Calculated properties

[GGA-PBEsol] La2Au2Zn4InGa in C222 (remark: doubtful: the cell and its end members may not have kept one structure): energy of mixing from LaAuZn2In and LaAuZn2Ga in the I-4m2 structure = 0.022 meV/atom